crystal	symmetry	case	method	calculated smallest direct gap [eV]
Li2CdSnBr6	R3	-0.75% biaxial strain in the (10-10) plane	GLLB-SC	3.917